* Ag1 Cu1 Sn1 Te3(001) surface [P2_1/m], AgTe2-terminated, with Sn beneath: r2SCAN+rVV10 Ag surface-atom displacement along the outward normal, referenced to the slab center -0.42 Å
* TmNiGa [Pnma], (100) surface, ending in Tm over Ga: r²SCAN Tm surface-atom displacement along the outward normal, referenced to the slab center -0.26 Å
* F1 Mo1 O4 Sm1(010) surface [P2_1/c], O-terminated, with O beneath: r²SCAN O surface-atom displacement along the outward normal, referenced to the slab center -0.09 Å
* C2 Co1 O6 Sr1(011) surface [P-1], O-terminated, with O and C beneath: r2SCAN+U O surface-atom displacement along the outward normal, referenced to the slab center -0.26 Å
* alpha-Mg2V2O7 [P21/c], (001) surface, ending in O (out of MgVO) over half a plane of O, MgV (out of MgVO) and O: r²SCAN O surface-atom displacement along the outward normal, referenced to the slab center 0.08 Å
* Te4 Zr5(100) surface [I4/m], Te-terminated, with Zr beneath: r²SCAN Te surface-atom displacement along the outward normal, referenced to the slab center 0.02 Å
* Na1 O5 P1 Te1(100) surface [P-1], TeO2-terminated, with O beneath: r²SCAN Te surface-atom displacement along the outward normal, referenced to the slab center -0.12 Å, O surface-atom displacement along the outward normal, referenced to the slab center -0.10 Å
* F1 O7 Sb3(010) surface [Cmmm], Sb-terminated, with O beneath: r²SCAN Sb surface-atom displacement along the outward normal, referenced to the slab center -0.30 Å